Simulation summary

At the PBEsol level, Cs2PbSnCl6 (P4/m) (-3% uniaxial strain along [110]) shows a volume of 33.0 Å³/atom.